* adsorbed CN on bare Cu(111), coverage 1.14 per nm², intact: rev-vdW-DF2 minimum C-Cu distance between adsorbate C and surface Cu 2.05 Å